Simulation summary

A (310) slab of La$_2$TiO$_5$ (No. 36) was studied in r²SCAN, where its ionization potential equals 5.71 eV.

Ba$_3$Ru$_2$P$_4$ (No. 12) was studied in r²SCAN, where its density equals 5.07 g/cm³, its energy above competing phases equals 260 meV/atom, its cohesive energy equals 4.47 eV/atom and its states at Fermi level equals 0.55 per eV per atom.